DFT results

| Compound | Case | Method | Remark | Result |
|---|---|---|---|---|
| amorphous In-Ga-Zn-O (In:Ga:Zn = 2:1:1) | nearest metal to an H on metal at an O vacancy holding one H (charge -1; with two electrons trapped on metals) | r²SCAN | such values missed their lab check; a learned potential made the glass; most sites may ionize in a larger cell; some sites include a lasting rearrangement of the glass; most sites are probably less stable than at charge +1 | size of the quadrupole coupling C_Q of ⁶⁷Zn (mean over 6 sites where that is Zn) 16.5 MHz; size of the quadrupole coupling C_Q of ⁶⁷Zn (lowest of 6 sites where that is Zn) 6.4 MHz; size of the quadrupole coupling C_Q of ⁶⁷Zn (highest of 6 sites where that is Zn) 24.7 MHz; scatter (1σ) of the size of the quadrupole coupling C_Q of ⁶⁷Zn (over 6 sites where that is Zn) 6.2 MHz |
| InGaZnO<sub>4</sub> (amorphous, quench rate = 270 K/ps) | nearest metal to an H on metal at an O vacancy holding one H (charge -1; with two electrons trapped on metals) | LAK on r²SCAN geometries | such values missed their lab check; a learned potential made the glass; most sites may ionize in a larger cell; most sites include a lasting rearrangement of the glass; most sites are probably less stable than at charge +1 | size of the quadrupole coupling C_Q of ⁶⁷Zn (mean over 7 sites where that is Zn) 25.8 MHz; size of the quadrupole coupling C_Q of ⁶⁷Zn (lowest of 7 sites where that is Zn) 16.8 MHz; size of the quadrupole coupling C_Q of ⁶⁷Zn (highest of 7 sites where that is Zn) 44.7 MHz; scatter (1σ) of the size of the quadrupole coupling C_Q of ⁶⁷Zn (over 7 sites where that is Zn) 10.3 MHz |
| amorphous In-Ga-Zn-O (In:Ga:Zn = 3:1:1) | nearest metal to an H on metal at an O vacancy holding two H (charge 0) | r²SCAN | such values missed their lab check; a learned potential made the glass | size of the quadrupole coupling C_Q of ⁶⁷Zn (mean over 4 sites where that is Zn) 17.5 MHz; size of the quadrupole coupling C_Q of ⁶⁷Zn (lowest of 4 sites where that is Zn) 14.4 MHz; size of the quadrupole coupling C_Q of ⁶⁷Zn (highest of 4 sites where that is Zn) 21.0 MHz; scatter (1σ) of the size of the quadrupole coupling C_Q of ⁶⁷Zn (over 4 sites where that is Zn) 3.0 MHz |
| amorphous Ga-Zn oxide (Ga:Zn = 1:5) | metal atom (of those within 4 Å) whose 1s level changes most at an O vacancy (charge +2) | HSE06 on r²SCAN geometries | such values missed their lab check; a learned potential made the glass; some sites include a lasting rearrangement of the glass | size of the quadrupole coupling C_Q of ⁶⁷Zn (mean over 7 sites where that is Zn) 50.0 MHz; size of the quadrupole coupling C_Q of ⁶⁷Zn (lowest of 7 sites where that is Zn) 29.0 MHz; size of the quadrupole coupling C_Q of ⁶⁷Zn (highest of 7 sites where that is Zn) 58.4 MHz; scatter (1σ) of the size of the quadrupole coupling C_Q of ⁶⁷Zn (over 7 sites where that is Zn) 9.6 MHz |
| amorphous In-Ga-Zn oxide (In:Ga:Zn = 1:1:2) | nearest metal to an H on metal at an O vacancy holding two H (charge +2) | LAK on r²SCAN geometries | such values missed their lab check; a learned potential made the glass; some sites include a lasting rearrangement of the glass | size of the quadrupole coupling C_Q of ⁶⁷Zn (mean over 4 sites where that is Zn) 27.5 MHz; size of the quadrupole coupling C_Q of ⁶⁷Zn (lowest of 4 sites where that is Zn) 19.4 MHz; size of the quadrupole coupling C_Q of ⁶⁷Zn (highest of 4 sites where that is Zn) 38.3 MHz; scatter (1σ) of the size of the quadrupole coupling C_Q of ⁶⁷Zn (over 4 sites where that is Zn) 8.0 MHz |
| a-InZnO (In:Zn = 1:1) | metal with a share of the trapped electrons at interstitial H (charge -1; with two electrons trapped on metals) | LAK on r²SCAN geometries | such values missed their lab check; a learned potential made the glass; some sites may ionize in a larger cell; most sites include a lasting rearrangement of the glass; most sites are probably less stable than at charge +1 | size of the quadrupole coupling C_Q of ⁶⁷Zn (mean over 6 sites where that is Zn) 13.6 MHz; size of the quadrupole coupling C_Q of ⁶⁷Zn (lowest of 6 sites where that is Zn) 9.6 MHz; size of the quadrupole coupling C_Q of ⁶⁷Zn (highest of 6 sites where that is Zn) 19.4 MHz; scatter (1σ) of the size of the quadrupole coupling C_Q of ⁶⁷Zn (over 6 sites where that is Zn) 3.8 MHz |
| a-GaZnO (Ga:Zn = 1:2) | metal with a share of the trapped electrons at interstitial H (charge -1; with two electrons trapped on metals) | HSE06 on r²SCAN geometries | such values missed their lab check; a learned potential made the glass; some sites may ionize in a larger cell; some sites include a lasting rearrangement of the glass; most sites are probably less stable than at charge +1 | size of the quadrupole coupling C_Q of ⁶⁷Zn (mean over 9 sites where that is Zn) 25.6 MHz; size of the quadrupole coupling C_Q of ⁶⁷Zn (lowest of 9 sites where that is Zn) 18.1 MHz; size of the quadrupole coupling C_Q of ⁶⁷Zn (highest of 9 sites where that is Zn) 41.3 MHz; scatter (1σ) of the size of the quadrupole coupling C_Q of ⁶⁷Zn (over 9 sites where that is Zn) 6.8 MHz; size of the quadrupole coupling C_Q of ⁷¹Ga (mean over 5 sites where that is Ga) 21.9 MHz; size of the quadrupole coupling C_Q of ⁷¹Ga (lowest of 5 sites where that is Ga) 18.6 MHz |
| amorphous In-Ga-Zn-O (In:Ga:Zn = 10:1:1) | metal atom (of those within 4 Å) whose 1s level changes most at interstitial H (charge +1) | HSE06 on r²SCAN geometries | such values missed their lab check; a learned potential made the glass | size of the quadrupole coupling C_Q of ⁶⁷Zn (mean over 5 sites where that is Zn) 23.5 MHz; size of the quadrupole coupling C_Q of ⁶⁷Zn (lowest of 5 sites where that is Zn) 13.1 MHz; size of the quadrupole coupling C_Q of ⁶⁷Zn (highest of 5 sites where that is Zn) 36.4 MHz; scatter (1σ) of the size of the quadrupole coupling C_Q of ⁶⁷Zn (over 5 sites where that is Zn) 9.2 MHz |
| amorphous In-Ga-Zn-O (In:Ga:Zn = 4:2:3) | nearest metal to an H on metal at interstitial H (charge -1) | HSE06 on r²SCAN geometries | such values missed their lab check; a learned potential made the glass; some sites include a lasting rearrangement of the glass; most sites probably have a lower form | size of the quadrupole coupling C_Q of ⁶⁷Zn (mean over 7 sites where that is Zn) 21.9 MHz; size of the quadrupole coupling C_Q of ⁶⁷Zn (lowest of 7 sites where that is Zn) 9.7 MHz; size of the quadrupole coupling C_Q of ⁶⁷Zn (highest of 7 sites where that is Zn) 34.3 MHz; scatter (1σ) of the size of the quadrupole coupling C_Q of ⁶⁷Zn (over 7 sites where that is Zn) 7.5 MHz; size of the quadrupole coupling C_Q of ⁶⁷Zn (mean over the 4 sites where it's bonded to 3 O and 1 H) 25.5 MHz; size of the quadrupole coupling C_Q of ⁶⁷Zn (mean over the 3 sites where it's bonded to 4 O and 1 H) 17.2 MHz |
| amorphous In-Zn oxide (In:Zn = 1:3) | nearest metal to an H on metal at interstitial H (charge -1) | HSE06 on r²SCAN geometries | such values missed their lab check; a learned potential made the glass; some sites include a lasting rearrangement of the glass; most sites probably have a lower form | size of the quadrupole coupling C_Q of ⁶⁷Zn (mean over 15 sites where that is Zn) 16.1 MHz; size of the quadrupole coupling C_Q of ⁶⁷Zn (lowest of 15 sites where that is Zn) 7.7 MHz; size of the quadrupole coupling C_Q of ⁶⁷Zn (highest of 15 sites where that is Zn) 23.8 MHz; scatter (1σ) of the size of the quadrupole coupling C_Q of ⁶⁷Zn (over 15 sites where that is Zn) 4.1 MHz; size of the quadrupole coupling C_Q of ⁶⁷Zn (mean over the 10 sites where it's bonded to 3 O and 1 H) 15.5 MHz; size of the quadrupole coupling C_Q of ⁶⁷Zn (mean over the 4 sites where it's bonded to 4 O and 1 H) 18.0 MHz |